rhombohedral magnesium aluminum titanium oxide MgAl2TiO6 in R3, ε_[0001] = -1.2%, uniaxial by mBJ → computed direct band gap 4.692 eV
orthorhombic Hf3ZrTi2Au3Cu3 in Cmm2, ε_[001] = +1.2%, uniaxial by HISS → cell volume per atom 17 Å3/atom
trigonal magnesium cadmium phosphide MgCd2P2 in P-3m1 by r2SCAN → theoretical density 5.020 g/cm³, ⟨d_NN⟩ 2.653 Å, cell length a 4.182 Å, unit cell dimension c 6.794 Å, average distance from the P site to its 7 nearest neighbors 2.738 Å
Hg2BC2 in I4/mmm by MS-B86bl → E_f 1.3 eV per atom
PbSnSeTe in Amm2, +1% biaxial strain in the (010) plane by r2SCAN+rVV10 → cell length a 4.522 Å, lattice parameter b 4.373 Å, unit cell dimension c 12.33 Å, theoretical density 7.255 g/cm³, ⟨d_NN⟩ 2.870 Å, minimum first-shell coordination distance d_min of Se 2.682 Å
monoclinic Zn2Sn2S3Se in Cm by SevenNet-l3i5 (machine-learned potential) (remark: doubtful: it relaxed to a cell whose proportions differ from the given one's by over 8%) → cell volume per atom 28 Å3/atom
tetragonal GaAl2BN4 in I-4 by r2SCAN → lowest zone-center optical phonon frequency (negative if imaginary) 288.3 cm^-1, average κ_L at room temperature 73.91 W/(m·K), κ_L (⊥ c, 300 K) 77.31 W/(m·K), κ_L along the c axis at room temperature 67.11 W/(m·K), lattice thermal conductivity (κ_xx + κ_yy + κ_zz)/3 at room temperature with one isotope per element 78.50 W/(m·K)
rhombohedral TiSi3C4 in R3m, under 4 GPa pressure by r2SCAN → lowest zone-center optical phonon frequency (negative if imaginary) 114.5 cm^-1, average κ_L at room temperature 143.2 W/(m·K), κ_L (⊥ c, 300 K) 191.5 W/(m·K), lattice thermal conductivity (κ_xx + κ_yy + κ_zz)/3 at room temperature with one isotope per element 164.7 W/(m·K)
Cu2Sb-type MnAlGe in P4/nmm, at 15 GPa by HSE06 → density of states within about 0.2 eV of the Fermi energy 0.335 states/eV per atom, spin polarisation in the vicinity of the Fermi level -29.54 %, largest single-site spin moment (m_max) 3.370 Bohr magnetons [measured: MnAlGe (Cu2Sb type, P4/nmm) at ambient pressure: ordered moment 1.7 μB (for Mn, M(I) site)]
tetragonal intermetallic AgSc4Zr in P4/mmm by MACE-MPA-0 (machine-learned potential) → C44 44.25 GPa, ν (Hill average) 0.259, longitudinal sound velocity v_l (polycrystalline) 4.519 km/s, transverse elastic wave velocity in the polycrystal 2.578 km/s, Debye temperature from elastic constants 299.2 K
tetragonal scandium niobium oxide ScNbO4 in I41/a by r2SCAN+D3(BJ)-ATM → electron effective mass m* 1.84 mₑ
monoclinic intermetallic Pt5Sn in C2/m by PET-OMat-S (machine-learned potential) (remark: doubtful: it relaxed to a cell whose proportions differ from the given one's by over 8%) → compression modulus 191 GPa